1. ZnCdS2 [I-42d]: DFT-PBEsol minimum optical phonon frequency ω$_{min}$ at the Γ point (imaginary modes negative) 63.47 1/cm, mean electronic dielectric constant ε$_{∞}$ 6.274, direction-averaged n(0) 2.505
2. KLaSSe [R3m]: DFT-PBEsol static dielectric constant κ 12.6
3. Ag$_{2}$Hf [P6/mmm]: r²SCAN+SOC cell volume per atom 18.3 A^3/atom
4. Al$_{4}$BAs$_{3}$Sb$_{2}$ [R3m]: DFT-PBEsol cell volume per atom 23.5 A^3/atom
5. GePb$_{2}$C$_{2}$Sn [P3m1]: DFT-HSE06 computed bandgap energy 0.00 eV
6. TlRh$_{2}$CaGe [I4mm], under 5 GPa: SevenNet-0 (machine-learned potential) minimum optical phonon frequency ω$_{min}$ at the Γ point (imaginary modes negative) 63.19 1/cm
7. VTiS$_{2}$Te$_{2}$ [P$\bar{6}$m2]: rVV10 N(E) within ~0.2 eV of E$_{F}$ 0.771 states/eV per atom, spin polarization near E$_{F}$ 32.10 %, Hill shear modulus 13.34 GPa, VRH Young's modulus 36.06 GPa, elastic stiffness constant C$_{11}$ 87.06 GPa, elastic stiffness constant C$_{12}$ 45.13 GPa
8. PtRhFeV [Pmmm], [001] axis strained uniaxially by +0.5%: PBEsol+DMFT long-time d-shell moment in the paramagnet (maximum over sites) 1.706 μB, largest equal-time local magnetic moment of any d shell 2.372 μB, effective mass enhancement 2.781
9. AgSc$_{2}$Mg [Fm$\bar{3}$m]: OFR2 formation energy -0.12 eV per atom
10. TaNb2Mo3 [Amm2]: DFT-PBEsol N(E) within ~0.2 eV of E$_{F}$ 0.623 states/eV per atom, Hill shear modulus 82.68 GPa, VRH Young's modulus 221.9 GPa, directionally averaged bare plasma frequency 7.484 eV, direction-averaged resistivity scaling figure of merit (ρ$_{0λ}$) 7.137 10⁻¹⁶ Ω m², isotropic Poisson ratio (VRH) 0.342
11. WRh [P4/mmm]: DFT (LDA) elastic Debye temperature θ$_{D}$ 448.4 K
12. HfSn3SSe7 [P3m1]: vdW-DF2 computed smallest direct gap 0.537 eV
13. Zn2STe [P3m1], +2% uniaxial strain along [11-20]: DFT-r2SCAN strain-induced change in total energy 2.207 meV atom⁻¹, uniaxial stress (tension positive) 1.456 GPa
14. Ru$_{2}$Ti [Fd$\bar{3}$m]: DFT-PBEsol formation energy -0.14 eV per atom
15. ZnSr$_{2}$Te$_{2}$F$_{2}$ [P$\bar{4}$m2]: DFT-PBEsol elastic stiffness constant C$_{33}$ 62.31 GPa, elastic stiffness constant C$_{44}$ 29.56 GPa, isotropic Poisson ratio (VRH) 0.276, longitudinal sound velocity v$_{l}$ (polycrystalline) 3.955 km/s, isotropic aggregate V$_{S}$ 2.200 km/s, elastic Debye temperature θ$_{D}$ 255.4 K
16. V$_{3}$B$_{4}$ [Immm], [100] axis strained uniaxially by -1%: DFT-PBEsol (remark: without LO-TO splitting) ω$_{max}$(Γ) 923 1/cm